DFT results

formula & system & theory & remark & result \\
\hline
transition structure for the gas-phase conversion of HF and SiH(NH2)3 into H2 and SiF(NH2)3 & singlet path; second reactant: a molecular model of a hydride on nitride; surface modeled: silicon nitride & ωB97X-D3(BJ) & - & Si-F distance (forming bond) 2.05 Å; Si-F Mayer bond order (forming bond) 0.45 \\
monoclinic P21/c HfO2 co-doped with Al (6.25%) and P (6.25%) on the cation sublattice & stress-free, one quasi-random Hf28Al2P2O64 cell & r2SCAN+rVV10 & - & mean static permittivity (at fixed strain) 16.6; lowest principal static permittivity (at fixed strain) 14.1; middle principal static permittivity (at fixed strain) 16.5; highest principal static permittivity (at fixed strain) 19.1 \\
reaction SiI* + H* → HI* + Si* on Si-terminated tetragonal MoSi2(112) precovered with 7.3 Si per nm² & 1.24 nm² cell & RPBE//rev-vdW-DF2 & the surface itself rearranges; the layer rearranges into a lower form than its reference; an adsorbed state may be short-lived; the search may have missed a lower arrangement of the layer; only an estimate, as no saddle converged & activation barrier from the separately adsorbed reactants 2.58 eV \\
SiH3 adsorbed on Ni-terminated δ-Ni2Si(100) (axes b < a < c) & 1.05 nm² cell & RPBE//rev-vdW-DF2 & not checked against measurements & mean formation energy per adsorbate (1.0 per nm², against SiH4(g) and H2(g)) -1.30 eV; mean formation energy per adsorbate (1.9 per nm², against SiH4(g) and H2(g)) -1.31 eV; mean formation energy per adsorbate (2.9 per nm², against SiH4(g) and H2(g)) -1.00 eV; mean formation energy per adsorbate (3.8 per nm², against SiH4(g) and H2(g)) -0.85 eV; mean formation energy per adsorbate (4.8 per nm², against SiH4(g) and H2(g)) -0.74 eV; mean formation energy per adsorbate (5.7 per nm², against SiH4(g) and H2(g)) -0.52 eV \\
SiH3CH3 surface species on NiSi(010) with Ni and Si in the outermost layer (axis lengths b < a < c) & - & RPBE//rev-vdW-DF2 & the same calculation in rev-vdW-DF2 missed its lab check & adsorption energy (negative if bound) -0.18 eV; formation energy (against CH4(g), SiH4(g) and H2(g)) 0.14 eV \\
a-InGaZnO4 (low density, 5.24 g/cc) & Ga atom (bonded to 3 O and 1 H; to 4 O without the defect; 1.80 Å from the defect) at an O vacancy holding one H (charge +1; as H on metal; the missing O was bonded to 2 Ga and 1 Zn; nearest metals Ga at 1.8 Å, Ga at 1.9 Å, Zn at 2.6 Å, Zn at 3.0 Å and Zn at 3.2 Å) & LAK on r2SCAN geometries & such values missed their lab check; a learned potential made the glass & quadrupole coupling C_Q of ⁷¹Ga 34.2 MHz \\
amorphous SiO2 surface bearing 4.1 OH groups per nm² & reaction O-H* + Hf(NMe2)4 → O-Hf(NMe2)3* + HNMe2 (Hf(NMe2)4 = tetrakis(dimethylamido)hafnium) at a full inhibitor layer of butanoic acid (bound by nPrCOOH + OH* → C4H7O2* + H2O; 3.4 per nm²), less one molecule per cell,, 1.45 nm² cell, gas at 10 Pa & transition-state theory on HSE06-D3(BJ)//r2SCAN+rVV10 & not checked against measurements; from a constrained structure, not a true saddle; one patch of a glass that a learned potential made; the slab has a lower form; the true top may be higher; with estimated vibrations & log10 of the net rate per site in s⁻¹, ignoring competing reactions (150 °C) 1.7; log10 of the net rate per site in s⁻¹, ignoring competing reactions (250 °C) 0.3; log10 of the net rate per site in s⁻¹, ignoring competing reactions (350 °C) -0.5 \\
the reaction Al(C2H5)Cl* → AlCl* + C2H5* on Al-terminated θ-CuAl2(001) & - & harmonic transition-state theory on r2SCAN+rVV10//rev-vdW-DF2 & the same calculation in rev-vdW-DF2 missed its lab check on barriers & log10 of the forward rate constant in s⁻¹ (200 °C) 6.3; log10 of the forward rate constant in s⁻¹ (300 °C) 7.4; log10 of the forward rate constant in s⁻¹ (400 °C) 8.2; log10 of the backward rate constant in s⁻¹ (300 °C, per site at unit coverages) 10.5 \\
Si-Si cleavage by F⁻(aq) in SiGe modeled as the Si(GeH3)(SiH3)(OH)-SiH3 cluster & 3 further explicit waters, etchant at 1 mol/L, an alternative to the lowest path found, associative path & ωB97M-V/C-PCM//B3LYP-D4 & this method missed its lab check & Gibbs energy barrier at 25 °C (largest rise from the reactants or any minimum reached first) 60.7 kJ/mol \\
isolated neutral Co–Sr atom pair & lowest electronic state found, positive if the Sr end is positive & scalar-relativistic r2SCAN & - & dipole moment (0.6 Å apart) 0.08 D; dipole moment (0.7 Å apart) 0.46 D; dipole moment (0.8 Å apart) 0.37 D; dipole moment (0.9 Å apart) 1.72 D; dipole moment (1 Å apart) 2.80 D; dipole moment (1.1 Å apart) 3.49 D \\
vacancy of Se beside a vacancy of Se across the layer in free-standing monolayer 2H-MoSe2 & - & hybrid DFT (HSE06) & not checked against measurements & formation energy when neutral (from solid Se) 5.39 eV; formation energy when neutral (Mo-rich) 3.08 eV; formation energy when neutral (Se-rich) 5.39 eV \\
amorphous In-Ga-Zn-O (In:Ga:Zn = 1:4:1) & O atom (bonded to 3 Ga; to 1 In and 3 Ga without the defect; 3.28 Å from the defect) at an O vacancy holding one H (charge -1; as H on metal; the missing O was bonded to 3 Ga; nearest metals Ga at 1.5 Å, Ga at 1.6 Å, Ga at 2.1 Å, Ga at 2.7 Å and Ga at 3.4 Å) & HSE06 on r2SCAN geometries & such values missed their lab check; a learned potential made the glass; metals trap two of the electrons, and in HSE06 such forms are almost never as stable as charge +1 & quadrupole coupling C_Q of ¹⁷O 3.40 MHz \\
oxygen vacancy in amorphous gallium–zinc oxide (Ga:Zn atomic ratio 1:2) & 156-atom sample no. 6 & HSE06 + transition-state theory with r2SCAN prefactors & a learned potential made the glass; not checked against measurements & log10 of the defect's diffusivity in cm²/s (at 100 °C, Fermi level at the conduction band minimum, with trapping at charge 0) -26.9; log10 of the defect's diffusivity in cm²/s (at 200 °C, Fermi level at the conduction band minimum, with trapping at charge 0) -21.4; log10 of the defect's diffusivity in cm²/s (at 300 °C, Fermi level at the conduction band minimum, with trapping at charge 0) -17.8; log10 of the defect's diffusivity in cm²/s (at 400 °C, Fermi level at the conduction band minimum, with trapping at charge 0) -15.4 \\
decomposition of adsorbed Rh(acac)3 to adsorbed Rh(acac)2 and adsorbed acetylacetonate on the rhodium (111) surface precovered with 5.1 oxygen atoms per square nanometer & 1.57 nm² cell, acac: acetylacetonate & harmonic transition-state theory on r2SCAN+rVV10//rev-vdW-DF2 & the same calculation in rev-vdW-DF2 missed its lab check on clean surfaces' barriers; the energy of spin polarization is rev-vdW-DF2's; DFT didn't follow the whole path; the slab's lower magnetic state isn't used; may be too fast, as any rise to the separated fragments isn't counted & log10 of the forward rate constant in s⁻¹ (200 °C) -1.2; log10 of the forward rate constant in s⁻¹ (300 °C) 1.5; log10 of the forward rate constant in s⁻¹ (400 °C) 3.5 \\
amorphous Al2O3 between W(110) electrodes with 6.2 more O per nm² & W atom (bonded to 3 O at 2.04 to 2.14 Å and 5 W at 2.65 to 3.12 Å; in the electrode's outer plane) in a stack & PBEsol ΔSCF on r2SCAN geometries & atoms' shifts narrowly missed their lab check; one small model of the interface; the stack has a lower, rebuilt form & core-level W 4f7/2 binding energy (from the Fermi level, calibrated to one measured line) 31.69 eV; core-level W 4f binding-energy shift (relative to the mean line inside the electrode) 0.54 eV; initial-state part of the W 4f shift (relative to the mean line inside the electrode) 0.64 eV; final-state (screening) part of the W 4f shift (relative to the mean line inside the electrode) -0.10 eV \\
cubic calcium fluoride & Cl atom occupying a F lattice site & DFT (r2SCAN) & - & Bader charge of the Cl atom (defect charge +4) 1.27 e; Bader charge of the Cl atom (defect charge +2) 0.31 e; Bader charge of the Cl atom (defect charge +1) -0.24 e; Bader charge of the Cl atom (defect charge 0) -0.74 e \\